Computed values

MnVO4 in Pmn21, (100) surface, 4.3 Å film
functional: DFT-PBE
surface energy: 0.9 J/m²

ordered W0.75Mo0.25SeTe in Pm, monoclinic, neutral vacancy on the tellurium sublattice (site 1 of 4), 24-atom cell, μ_i = μ_i(pure element)
functional: DFT (LDA)
remark: doubtful: it includes the strain energy of another functional's geometry
formation energy: 3.0 eV

BiS3Sb in Cm, monoclinic
functional: r²SCAN+D3(BJ)
mean distance from Sb to its 3 nearest neighbours: 2.558 Å

ordered InAs0.5Sb0.5 in P3m1, trigonal
functional: DFT-PBEsol
lattice constant a: 4.449 Å
lattice constant c: 7.325 Å
density: 5.637 g/cm³
mean distance to the nearest neighbour: 2.689 Å
mean distance from As to its 4 nearest neighbours: 2.680 Å

scotlandite (lead sulphite)
functional: DFT-PBEsol
formation energy: -1.4 eV per atom
observed: PbSO3 (phase not stated): formation enthalpy = -669.9 kJ/mol (298 K)

C2NbV in R-3m, rhombohedral
functional: DFT-PBEsol
density of states within about 0.4 eV of the Fermi level: 0.463 states/eV per atom

rock-salt ZnO in Fm-3m
functional: DFT-PBE
mean electronic relative permittivity: 5.549
long-wavelength refractive index (mean over directions): 2.356
birefringence (extraordinary less ordinary index): 0.000
observed: ZnO (P63mc): electronic permittivity = 3.73, refractive index = 2.01 (average index); ZnO (zincite, P63mc): size of the birefringence = 0.016 (at 589 nm, natural crystal, 99.63% ZnO)

TiSSe in P3m1, sheet, 4 layers
functional: vdW-DF
calculated band gap: 0.0 eV

AuPtTi2(110) surface in P4/mmm, tetragonal, slab thickness = 6.0 Å
functional: PET-OMat-S (machine-learned potential)
surface energy: 1.7 J/m²

NbVO5 in Pnma, Sn substituting for V, 1 in 4
functional: DFT-HSE06
remark: doubtful
net spin moment of the cell: 0.000 μB
largest spin moment on one atom: 0.203 μB

ordered Ta0.5Nb0.5Sb in Imm2, orthorhombic
functional: PET-OMAD-S (machine-learned potential)
formation energy: -0.1 eV per atom

CNb2O in Imm2, orthorhombic, neutral vacancy on the niobium sublattice (next to 4 C and 2 O), cell size N_atoms = 36
functional: DFT-PBEsol
mean outward shift of the defect site's first shell of neighbours: 0.112 Å
largest shift of a host atom: 0.127 Å